DFT results

| Crystal | Symmetry | Functional | Remark | Result |
|---|---|---|---|---|
| In7Pt2Ca | I4/mmm | r²SCAN | - | Pt 5d electron count per atom (filled states) 9.0; centre of gravity of the occupied Pt 5d states with respect to the Fermi energy -3.53 eV; In 5s electron count per atom (filled states) 1.2; centre of gravity of the occupied In 5s states with respect to the Fermi energy -5.58 eV; In 5p electron count per atom (filled states) 2.0; centre of gravity of the occupied In 5p states with respect to the Fermi energy -3.25 eV |
| GaMn2B2 | Cmmm | r²SCAN | - | g(EF) 0.29 per eV per atom |
| TbPbKCl6 | P-31c | r2SCAN+rVV10 | - | conduction-band effective mass parallel to the ab plane 2.7 m_e; effective mass of electrons along the crystallographic c axis 3.5 m_e |
| CoCeRbS3 | Cmcm | r2SCAN+rVV10 | - | net magnetization 0.33 μ_B/atom |
| HgCdTe2 | R3m | r2SCAN+rVV10 shifted to the HSE06 gap | - | calculated absorption onset relative to the band gap 0.04 eV; direct absorption edge (α = 10 μm⁻¹) 1.94 eV; direct absorption coefficient at 589 nm 13 per μm; ideal solar cell efficiency for a 0.5 μm thick absorber with direct absorption only 18.0 % |
| CdMg2As2 | P3m1 | r²SCAN | - | E(VB) − E(VB−1) 0.04 eV |
| Al8Mn4Nd | I4/mmm | r²SCAN | - | Nd 5d PDOS at EF (states/eV/Nd atom) 0.31; Mn 3d PDOS at EF (states/eV/Mn atom) 0.54; Al 3p PDOS at EF (states/eV/Al atom) 0.14 |
| Y8GaAs3Se4 | R-3m | r²SCAN | - | EFG tensor eigenvalue Vzz for Ga -0.10 ×10²¹ V/m²; electric field gradient asymmetry η at the gallium nucleus 0.00; absolute value of eQV_zz/h at the gallium nucleus 0.410 MHz; highest Ga NQR frequency 0.205 MHz; EFG tensor eigenvalue Vzz for As 1.43 ×10²¹ V/m²; electric field gradient asymmetry η at the arsenic nucleus 0.83 |
| C11H15ClN2O3S | P-1 | r2SCAN+rVV10 | - | EFG tensor eigenvalue Vzz for S 2.40 ×10²¹ V/m²; electric field gradient asymmetry η at the sulfur nucleus 0.32; absolute value of eQV_zz/h at the sulfur nucleus 4.03 MHz; highest S NQR frequency 2.05 MHz; EFG tensor eigenvalue Vzz for Cl 33.6 ×10²¹ V/m²; electric field gradient asymmetry η at the chlorine nucleus 0.02 |
| Ca3Ag3In | C2/m | r²SCAN | - | g(EF) 0.57 per eV per atom |
| ZnPdIrMg | Pmmm | r²SCAN | - | worst-axis resistivity scaling figure of merit ρ0 × λ 18.5 ×10⁻¹⁶ Ω m² |
| Ga2RhBa | Cmcm | r²SCAN | metallic, and in good metals electrons carry most of the heat | B/G 2.35; compressional wave velocity 3.73 km s⁻¹; transverse sound velocity 1.95 km s⁻¹; average acoustic velocity 2.18 km s⁻¹; θD 227 K; glass limit of κ_lat 0.52 W/m-K |
| TcLa2O5 | I4/m | r²SCAN | - | net magnetization 0.00 μ_B/atom |
| PbTl3Rb3O8 | R-3m | r²SCAN | - | volume per atom 17.8 Å³ per atom |
| InAuCa4N2 | Amm2 | r²SCAN | - | nearest-neighbour bond length d(Ca–N) 2.37 Å; nearest-neighbour bond length d(Au–In) 2.77 Å |
| NaCaMn3Si5O14(OH) | P-1 | r2SCAN+U | - | C44 59.3 GPa; C55 45.1 GPa; C66 39.1 GPa; C14 4.5 GPa; C15 9.4 GPa; C16 11.4 GPa |
| CdRb2Cs2Sb2 | R-3m | HSE | - | calculated Eg^dir 1.45 eV; calculated energy gap including spin-orbit interaction 1.25 eV; calculated minimum direct band gap with spin-orbit coupling 1.27 eV |
| cubic BiBaO3 | Fm-3m | r²SCAN | - | imaginary dielectric function ε2 (interband only) at 0.5 eV 0.00; imaginary dielectric function ε2 (interband only) at 0.75 eV 0.00; imaginary dielectric function ε2 (interband only) at 1 eV 0.07; imaginary dielectric function ε2 (interband only) at 1.25 eV 31; imaginary dielectric function ε2 (interband only) at 1.5 eV 11; imaginary dielectric function ε2 (interband only) at 2 eV 2.1 |
| TaLiO3 | P4/mbm | r²SCAN | - | E(VB) − E(VB−1) 0.00 eV |
| MgNaFr2F6 | Fm-3m | r²SCAN | - | total ms (with SOC) 0.41 μB per formula unit |
| MgY3Sr3Se8 | R-3m | r2SCAN+rVV10 | - | energy width ΔE of the hyperbolic window 0.00 eV; mean imaginary dielectric constant ε₂ due to interband transitions at wavelengths of 800 to 2500 nm 0.26 |
| Au2IrTi2 | Cmmm | r²SCAN | - | ħω_p 4.39 eV; root mean square (RMS) electron velocity on the Fermi surface 4.24 ×10⁵ m/s; ρλ 12.1 ×10⁻¹⁶ Ω m²; smallest intraband plasma frequency 3.03 eV; maximum Drude plasma frequency 5.26 eV; resistivity–mean free path product along the best axis 8.82 ×10⁻¹⁶ Ω m² |
| Pd2V2C | R-3m | r²SCAN | - | wavelength of the dip in reflectivity 720 nm; reflectance at the dip minimum 54 % |
| Cd2PtBr8 | C2/m | r2SCAN+rVV10 | - | formation enthalpy -0.65 eV/atom |